Within r2SCAN+rVV10, Co2O8ReW in P2, monoclinic (remark: doubtful) is found to have a net magnetic moment μ of 0.4 Bohr magnetons per atom. Al2CoRh in P4/mmm, tetragonal was studied in r2SCAN, where its net magnetic moment μ equals 0.1 Bohr magnetons per atom. Within r2SCAN, MnZn in Pm-3m, cubic (remark: not the ground state) is found to have a net magnetic moment μ of 1.9 Bohr magnetons per atom. Rb3VO3F2 in Fmm2 was studied in PBE+U, where its net magnetic moment μ equals 0.0 Bohr magnetons per atom.